First-principles data

Q: What does DFT (PBEsol) give for the (100) surface of FeIr2 [C2/m] (4.7 Å film) (remark: not the ground state)?
A: The net spin moment is 0.83 μB per atom.

Task: estimate the DFT (PBEsol) result for Y2Cu3InGa4 [C222].
Answer: D(E) averaged from about 0.4 eV below to about 0.4 eV above EF 0.365 states/eV per atom

Q: What does r2SCAN meta-GGA give for ZrPdIn5 [P4/mmm, #123]?
A: The ΔEf is -0.34 eV atom⁻¹.

Q: What does vdW-DF-C09 give for an indium-on-silicon substitution (InSi) (4-fold site) in Co3Si7 [Im-3m, #229] (site fraction 1/28)?
A: The theoretical occupied-unoccupied gap is 0.000 eV.